Computed values

## Σ13(320) molybdenum grain boundary containing one vacancy at the spacious site and another at the compressed site
r2SCAN results
E_seg per defect: -2.76 eV
grain boundary energy per unit area: 2.204 J/m2
GB excess volume: 0.274 Å

## O–Ge_Si–O hop of Al in a-SiO2 (model A, +1 charge state, Ge at the Si⁴⁺ position, around 76, θ(Si–O–Si) = 137° and 158°)
HSE06 results
formation energy (references: atom in bulk crystalline Si, host with the same charge): -4.23 eV
ΔE of the hop: 0.330 eV
migration energy barrier: 1.47 eV

## a Σ3 twist (110) grain boundary in W with O in hole 1
r2SCAN results
E_seg per defect: -1.65 eV
GB excess volume: 0.328 Å

## Σ13(510) copper grain boundary in its second structural variant
LDA (SIESTA, unrelaxed, basis: double-ζ polarised, mesh ang: 28, transmission mesh ang: 130) results
area-specific resistance: 0.146 fΩ m²

## O/Co(0001) (50 L O2 at 300 K)
r2SCAN (VASP) results
differential adsorption energy ΔE_diff of the last O adatoms: -2.35 eV
adsorption energy averaged over all adsorbed O atoms: -2.59 eV

## insertion reaction of Al(SiH3) with the H3Si–OH σ bond
CCSD(T) at the basis limit results
binding energy (BE) of the intermediate complex: 47.12 kJ mol⁻¹
E(TS) − E(separated reactants) for insertion: 1.06 kJ mol⁻¹
overall reaction energy: -175.80 kJ mol⁻¹

## O/Ni(111) system at an applied strain of +3%
BEEF-vdW (Quantum ESPRESSO, free layers: 2, k points: 12, layers: 4) results
adsorption energy of atomic oxygen at 1/4 monolayer coverage: -2.34 eV
differential O adsorption energy from 1/4 to 1/2 ML: -1.53 eV

## O adsorbed on monolayer Pd on Rh/Ru(0001)
r2SCAN (our DFT code, four layers) results
adsorption energy of atomic oxygen at 1/4 monolayer coverage: -0.96 eV
Φ(1/4 ML) − Φ(clean): 0.77 eV

## substitutional Ga on Si site 1 of plane 4, with 4 Si nearest neighbors, in sample 14 of an amorphous Ti0.50Si0.50 contact to Si
HSE06+SOC results
segregation energy ΔE_seg vs. bulk: -0.89 eV
n-SBH change: 0.598 eV

## a Σ27(115) grain boundary in Cu with O in hole 1 and O in hole 2
r2SCAN (CP2K, on a learned potential's structure, mesh ang: 28, transmission mesh ang: 130) results
area-specific resistance: 2.409 fΩ m²

## As-for-Si substitution in layer 1 of wide a-Ti0.50Si0.50/Si interface sample 5 (site 7, NN: 1 Ti + 3 Si)
r2SCAN results
excess volume introduced by the dopant: 3.08 Å³
E_res after dopant removal: 0.0023 eV
size of the volume change retained after the dopant is taken out: 0.078 Å³

## reaction between H3Si-OSiH3 and HF
ωB97M-V (PySCF, basis: jun-cc-pV(Q+d)Z) results
ΔEr: -0.204 eV

## substitutional Sn on Si site 1 of plane 2, with 4 Si nearest neighbors, in sample 1 of an amorphous Ti0.50Si0.50 contact to Si
HSE06+SOC results
segregation energy ΔE_seg vs. bulk: -0.13 eV
n-SBH change: 0.122 eV

## As substituting for Si on the film side of the a-Ti0.62(Si,Ge)0.38/Si0.5Ge0.5 contact (site 4, coordinated to 5 Ti, 1 Ge and 2 Si, sample 2)
HSE06+SOC results
segregation energy ΔE_seg vs. bulk: -1.70 eV
n-SBH change: -0.079 eV

## atomic oxygen on the Ti monolayer supported on Ir/Pd(111) at a strain of +1.4%
the mean of r2SCAN and BEEF-vdW results
adsorption energy of atomic oxygen at 1/4 monolayer coverage: -6.67 eV
energy change ΔE for reversing the order of the top two layers beneath an oxygen adlayer: 1.2 eV per atom

## insertion reaction of Al(NH2) with the H3C–SiH3 σ bond
MP2 (Psi4, basis: jun-cc-pV(Q+d)Z) results
overall reaction energy: -100.54 kJ mol⁻¹

## interfacial Si migration in Si(110)/SiO2 (model G, entry 55, route Si(0)-C-O, C-substituted Si(+1) site, Si-Si = 2.34 Å, Si-O-Si = 150 deg, strain = +1.0%)
HSE06 results
formation energy with respect to the atom in crystalline silicon: 2.73 eV
ΔE of the hop: -2.45 eV

## Si hopping along O-Si⁴⁺-O in amorphous SiO2, model E (around 32: Si-O-Si 120° and 133°) at +1.5% strain
r2SCAN (VASP, relaxed, mesh: 1, repeats: 2x2x1) results
ΔE of the hop: 0.610 eV

## oxygen on a monolayer of Pt on Ir(111), after 3 L of O2 at 350 K
kinetic Monte Carlo on r2SCAN (VASP) results
oxygen surface coverage: 0.00 ML

## O on Os–Ir–Os(0001) under +2% strain
r2SCAN (our DFT code, free layers: 2, k points: 12, layers: 4) results
energy of adsorption of additional oxygen from 1/2 up to 1 monolayer coverage: -1.94 eV

## substitutional As on Si site 1 of plane 1, with 4 Si nearest neighbors, in sample 1 of an amorphous Pt0.50Si0.50 contact to Si
r2SCAN results
excess volume introduced by the dopant: 2.13 Å³
E_res after dopant removal: 0.00032 eV
size of the volume change retained after the dopant is taken out: 0.024 Å³

## O adsorbed on monolayer Re on Os(0001) under +3% strain
r2SCAN (VASP, free layers: 2, k points: 12, layers: 4) results
adsorption energy of atomic oxygen at 1/4 monolayer coverage: -3.87 eV
Φ(1/4 ML) − Φ(clean): -0.09 eV

## Σ5(310) grain boundary in Mo with O in hole 3 and O for its roomy atom and O for its tight atom
r2SCAN (CP2K, on a learned potential's structure, mesh ang: 28, transmission mesh ang: 130) results
area-specific resistance: 2.011 fΩ m²

## S for Si in plane 4 (site 1, with 1 Ge and 3 Si as neighbours) at a contact of amorphous Ti0.33(Si,Ge)0.67 on Si0.5Ge0.5, sample 4
r2SCAN (VASP, unrelaxed, k points: 4) results
segregation energy ΔE_seg vs. bulk: -0.4 eV
n-SBH change: -0.393 eV

## P-decorated Σ3(112) GB in Ir (interstitial position 1)
r2SCAN results
E_seg per defect: -1.54 eV
grain boundary energy per unit area: -0.42 J/m2
GB excess volume: 0.786 Å
area-specific resistance: 0.681 fΩ m²

## H migration along the Si⁰-Si³⁺-O path at the Si(001)/SiO2 interface (model B, entry 54, Si-Si bond length 2.34 Å, Si-O-Si bond angle 153°)
HSE06 results
formation energy with respect to the atom in crystalline silicon: -0.01 eV
ΔE of the hop: 0.04 eV
migration energy barrier: 1.22 eV

## boron interstitial at site 2, 1-fold coordinated by titanium, in an amorphous Ti0.33(Si,Ge)0.67 contact layer on Si0.5Ge0.5 (sample 4)
a tunnelling model on HSE06+SOC results
log10 of the specific contact resistance in Ω cm²: -8.71

## O/Pd(111) adsorption system
the mean of r2SCAN and BEEF-vdW results
remark: may be unconverged
Φ(1/4 ML) − Φ(clean): 0.55 eV

## Cu Σ11(113) GB in a 3× cell co-doped with C (interstitial site 1 plus loose substitutional site) and S (tight substitutional site)
PET-MAD (a learned potential) results
E_seg per defect: -0.61 eV
GB excess volume: 1.08 Å

## P-for-Si substitution in layer 5 of wide a-Ti0.50(Si,Ge)0.50/Si0.5Ge0.5 interface sample 3 (site 3, NN: 1 Ge + 3 Si)
a tunnelling model on HSE06+SOC results
log10 of the specific contact resistance in Ω cm²: -9.26

## Ru(11-21) GB with C_i at site 1
r2SCAN (our DFT code, on a learned potential's structure, transmission mesh ang: 130) results
area-specific resistance: 0.647 fΩ m²

## O/Sc(0001) adsorption system
the mean of r2SCAN and BEEF-vdW results
adsorption energy of atomic oxygen at 1/4 monolayer coverage: -6.50 eV
differential O adsorption energy from 1/4 to 1/2 ML: -6.46 eV
energy of adsorption of additional oxygen from 1/2 up to 1 monolayer coverage: -6.43 eV
perpendicular O–substrate stretch at θ = 1/4 ML: 283 1/cm
energy change ΔE for reversing the order of the top two layers beneath an oxygen adlayer: 0.00 eV per atom